According to PBEsol, Al4P3Sb (P-43m) has a G_Hill of 40.04 GPa, a Young's modulus E in the Hill approximation of 102.2 GPa, an energy of mixing ΔE_mix (reference states: AlP and AlSb, both in space group F-43m) of 59.32 meV/atom, a Poisson's ratio (Hill) of 0.276, a HV (empirical estimate) of 6.045 GPa and a polycrystalline longitudinal sound velocity of 6.585 km/s. At the PET-MAD-S 1.6 (machine-learned potential) level, Au2BiCu2Sn3 (P3m1) shows a G_Hill of 26.92 GPa, a Young's modulus E in the Hill approximation of 72.87 GPa, a C11 of 116.0 GPa, a C12 of 71.75 GPa, a C13 of 57.04 GPa and a C33 of 141.7 GPa. According to PET-OMAD-S (machine-learned potential), InRh4Se8 (F-43m) has a G_Hill of 19.53 GPa, a Young's modulus E in the Hill approximation of 52.87 GPa, a C11 of 76.91 GPa, a C12 of 51.67 GPa, a C44 of 26.17 GPa and a Poisson's ratio (Hill) of 0.353. At the PET-OMAD-S (machine-learned potential) level, As2Ga7N3Sb2 (P1) shows a G_Hill of 47.57 GPa, a Young's modulus E in the Hill approximation of 121.0 GPa, an ω_max(Γ) of the simulation cell of 522.8 1/cm, an energy of mixing ΔE_mix (reference states: Ga7N3As4 and Ga7N3Sb4, both in space group R3) of 13.91 meV/atom, a Poisson's ratio (Hill) of 0.272 and a polycrystalline longitudinal sound velocity of 5.008 km/s.